[GGA-PBEsol] orthorhombic BaO2 (space group Cmcm, no. 63): calculated E_gap = 2.59 eV
[GGA-PBEsol] monoclinic KNaLi2Be4P4 (space group C2/m, no. 12) (remark: without LO-TO splitting): highest optical phonon frequency at Γ = 672 cm⁻¹
[r²SCAN] orthorhombic B5PAsSb3 (space group Imm2, no. 44), P = 1 GPa: calculated minimum direct energy gap = 0.217 eV
[PET-OMAD-S (machine-learned potential)] GeSn6C (space group P3m1): ΔH_f = 0.44 eV atom⁻¹